the reaction Si3H8* → SiH3SiHSiH3* + H* on Co/Si-terminated CoSi(100) precovered with 3.4 CO per nm², 1.17 nm² cell by rev-vdW-DF2 (remark: not checked against measurements; it may split as it lands; an adsorbate has partly split) => reaction energy with each species adsorbed separately -1.03 eV
SnF4(001), ligand transfer F* + Sn(acac)2 → acac* + SnF(acac), which hands acac to a top Sn atom (originally bonded to 6 F), 1.65 nm² cell by ωB97M-V//r2SCAN+rVV10 (remark: not checked against measurements) => overall reaction energy, separated reactants to separated products -0.83 eV, reaction energy with products still adsorbed, relative to the separated reactants -1.79 eV, desorption energy of the volatile product 0.96 eV
the reaction Ni(dmap)* → Ni* + dmap* on Al-terminated Ni2Al3(10-11), dmap: 1-dimethylamino-2-propoxide by r2SCAN+rVV10//rev-vdW-DF2 (remark: this method puts whole depositions too far uphill) => reaction energy with each species adsorbed separately 0.34 eV
elementary step SiI3CH2CHCH2* → CH2CHCH2* + SiI3* on CoSi2(110) with mixed Co/Si termination by optB88-vdW//rev-vdW-DF2 (remark: not checked against measurements) => reaction energy with each species adsorbed separately -0.65 eV
the reaction Cu(P(CH3)3)(Cp)* → Cu(Cp)* + P(CH3)3* on Cu(111) by RPBE//rev-vdW-DF2 (remark: this method puts whole depositions too far uphill) => reaction energy with each species adsorbed separately -0.58 eV
α-cristobalite SiO2(101) with 4.9 single silanols per nm², etch step (*O)3SiF + HCl(g) + NH3(g) → (*O)2SiClF + *OH + NH3(g) (HCl breaking the Si-O back bond, with NH3 as the proton's relay), 1.63 nm² cell by RPBE//r2SCAN+rVV10 (remark: not checked against measurements) => overall reaction energy (isolated reactants to isolated products) 1.09 eV, energy of the separated products relative to the separated reactants for the best site found 0.49 eV
hydroxylated monoclinic HfO2(001), with 7.6 bridging OH per nm², reaction O-H* + O-AlMe2* → (O)2AlMe* + CH4 (later ligand exchange; following O-H* + AlMe3 → O-AlMe2* + CH4; the grafted Al is bonded to two O and one OH of the surface), 1.06 nm² cell by RPBE//r2SCAN+rVV10 (remark: not checked against measurements; other bonds change too) => energy of the separated products relative to the initial state -1.63 eV, reaction energy to the bound products, pre-desorption -1.45 eV, E_des of the gas-phase product -0.18 eV
the reaction CH3C(CH2)N* → CH3C(CH)N* + H* on Ni/Si-terminated NiSi(010) (axes b < a < c) by optB88-vdW//rev-vdW-DF2 (remark: not checked against measurements) => reaction energy with each species adsorbed separately 0.17 eV
SiF3CH3(ads) → SiF2CH3(ads) + F(ads) on tetragonal MoSi2(110) (Mo/Si termination) by r2SCAN+rVV10//rev-vdW-DF2 (remark: not checked against measurements) => reaction energy with each species adsorbed separately 0.11 eV
slab of Ge(111) whose top-layer atoms are each capped with one H, etch step (*Ge)3GeH + Br(g) → (*Ge)3Ge• + HBr(g) (Br• taking H), 1.25 nm² cell by rev-vdW-DF2//r2SCAN+rVV10 (remark: not checked against measurements; without the halogen atom's spin-orbit coupling) => overall reaction energy (isolated reactants to isolated products) -0.90 eV, relative energy of the adsorbed product state (separated reactants = 0) -1.18 eV
GaN(10-10) with all top-layer Ga and N atoms singly terminated by NH2 and H, respectively, etch step *NH + HI(g) → I (held as an anion, near the surface but with no covalent bond to it) + *NH-H (HI splitting its H-I bond), 0.99 nm² cell by RPBE//r2SCAN+rVV10 (remark: not checked against measurements; other bonds change too) => reaction energy ΔEr (product relative to isolated reactants) -1.12 eV
Ir(CH2CHCH2)2(CH2CHCH)(a) → Ir(CH2CHCH2)2(a) + CH2CHCH(a) on the iridium (100) surface by r2SCAN+rVV10//rev-vdW-DF2 (remark: this method puts whole depositions too far uphill) => reaction energy with each species adsorbed separately -0.86 eV
reaction Rh(cod)* + O* → Rh* + cyclo[CH(O)CH2CH2CHCHCH2CH2CH]* on Rh(100), cod: 1,5-cyclooctadiene by RPBE//rev-vdW-DF2 (remark: this method puts whole depositions too far uphill) => reaction energy with each species adsorbed separately 1.46 eV
the reaction SiI3* → SiI2* + I* on Si-terminated Mo5Si3(110) by rev-vdW-DF2 (remark: not checked against measurements) => reaction energy with each species adsorbed separately -0.90 eV
reaction Co(tmeda)(C2H4)* → Co(C2H4)* + tmeda* on Co(0001), tmeda: tetramethylethylenediamine by optB88-vdW//rev-vdW-DF2 (remark: this method puts whole depositions too far uphill) => reaction energy with each species adsorbed separately 0.10 eV
otherwise H-saturated Ge(001)(2×1), reaction Br* + H* → HBr(g) (recombinative desorption) at the two atoms of one dimer (Ge-Br and Sn-H), 2.56 nm² cell by r2SCAN+rVV10 (remark: not checked against measurements) => E_rxn to fully separated products 1.92 eV, E_rxn, adsorbed final state, no desorption 1.56 eV, desorption energy of the gas-phase product 0.36 eV
bare rutile GeO2(110), etch step (*O)GeCl4 → the surface without it + GeCl4(g) (GeCl4 leaving; once the site has reacted with 4 HCl), 1.07 nm² cell by r2SCAN+rVV10 (remark: not checked against measurements; sensitive to the slab's thickness) => reaction energy (products separated) 0.35 eV
fluorinated α-phase Al2O3(0001) with 15.3 F per square nanometre, ligand transfer F* + BI3 → I* + BFI2, which hands I to a top Al atom (originally bonded to 3 O and 3 F), 1.37 nm² cell by ωB97M-V//r2SCAN+rVV10 (remark: not checked against measurements; a surface atom is also pulled from its site; the product has a lower form) => overall reaction energy, separated reactants to separated products 2.04 eV, desorption energy of the volatile product 0.55 eV
the reaction C2H5* → CH3CH* + H* on Al/Ru-terminated RuAl(110) by rev-vdW-DF2 (remark: not checked against measurements) => reaction energy with each species adsorbed separately -0.31 eV
(110) surface of tantalum carrying 3.3 Br per nm² on the terrace, etch step *TaBr + *Br → TaBr2(g) (the Ta is an adatom, and takes Br from the terrace), 1.23 nm² cell by r2SCAN+rVV10 (remark: not checked against measurements) => energy of reaction to the adsorbed products, desorption energy not included 0.40 eV, ΔEr to the lowest-energy adsorbed product found 0.12 eV
clean (2×1)-reconstructed Si0.75Ge0.25(001) under −1.0% epitaxial strain, matched to Si, reaction Ga (adatom) + Si (top layer) → Ga (top layer) + Si (adatom) (an adatom's exchange into the top layer), 2.36 nm² cell by rev-vdW-DF2//r2SCAN+rVV10 (remark: not checked against measurements; a bare dimer is flat rather than buckled in some state; one random arrangement of the alloy) => net energy change on reaction, ΔE 0.64 eV
SiH3SiH2(ads) → SiH3(ads) + SiH2(ads) on Mo3Si(110) (Si termination, Si precoverage 14.8 nm⁻²), 1.35 nm² cell by r2SCAN+rVV10//rev-vdW-DF2 (remark: not checked against measurements; the surface itself rearranges; an adsorbed state may be short-lived; the layer has a lower arrangement that the search missed) => reaction energy with each species adsorbed separately -0.48 eV
reaction W(C2H5)Cl4* + H* → WCl4* + C2H6* on the W(110) surface by optB88-vdW//rev-vdW-DF2 (remark: this method puts whole depositions too far uphill) => reaction energy with each species adsorbed separately 0.09 eV
As2Se3 with an amorphous structure, reaction As-Se + HF → As-F + H-Se of one molecule with one As-Se bond, at one 2.4 Å bond picked as typical, with the attacked As bonded to 3 Se, and the leaving Se to 2 As at an angle of 106° to the bond by rev-vdW-DF2 on r2SCAN+rVV10 geometries (remark: the same calculation in r2SCAN+rVV10 missed its lab check on reaction energies; a learned potential made the glass) => reaction energy relative to the gas-phase molecule and the pristine glass (negative = exothermic) 0.43 eV
the reaction Cu(acac)2* + H* → Cu(acac)* + Hacac* on Al/Cu-terminated θ-CuAl2(101), Hacac: acetylacetone (enol), acac: acetylacetonate by rev-vdW-DF2 (remark: this method puts whole depositions too far uphill) => reaction energy with each species adsorbed separately 0.51 eV
N2H4(ads) → NH2NH(ads) + H(ads) on Ru(10-15) at a NH precoverage of 8.9 nm⁻², 1.35 nm² cell by rev-vdW-DF2 (remark: not checked against measurements) => reaction energy with each species adsorbed separately -0.11 eV
TiN(100) surface without adsorbates, reaction SiH3(NiPr2) → SiH3* + NiPr2* (dissociative adsorption), 1.16 nm² cell by rev-vdW-DF2//r2SCAN+rVV10 (remark: not checked against measurements) => E(product, best site found) − E(separated reactants) -0.95 eV
H-transfer step from adsorbed H2O2 to the Pt(111) surface, H2O2* → OOH* + H* by RPBE//rev-vdW-DF2 (remark: not checked against measurements) => reaction energy with each species adsorbed separately 0.40 eV
fragmentation of surface-bound MoP(PF3) into surface-bound MoP and PF3 on the (001) face of beta-Mo2N terminated by molybdenum and nitrogen by RPBE//rev-vdW-DF2 (remark: this method puts whole depositions too far uphill) => reaction energy with each species adsorbed separately 0.23 eV
surface reaction CF2C(O)CC(CF3)O* → CF2C(O)CC(CF2)O* + F* over η2-CuAl(001) (Al/Cu termination, b < c < a setting) by rev-vdW-DF2 (remark: not checked against measurements) => reaction energy with each species adsorbed separately -1.25 eV
amorphous ZrF4, ligand transfer F* + Hhfac → hfac* + HF, which hands hfac to a top Zr atom (originally bonded to 6 F), 1.39 nm² cell by HSE06-D3(BJ)//r2SCAN+rVV10 (remark: not checked against measurements; one site of one small amorphous model; other bonds change too) => overall reaction energy, separated reactants to separated products 0.06 eV, desorption energy of the volatile product 0.50 eV
the reaction SiCl4* → SiCl3* + Cl* on Si-terminated NiSi2(111) precovered with 13.0 Si per nm², 1.15 nm² cell by optB88-vdW//rev-vdW-DF2 (remark: not checked against measurements; the surface itself rearranges) => reaction energy with each species adsorbed separately -1.21 eV